Calculated properties

1. GaAl3O6 [R3], neutral Al-on-Ga antisite, 40-atom cell, from the pure elements: r²SCAN (remark: doubtful: it includes the strain energy of another functional's geometry) formation energy -3.2 eV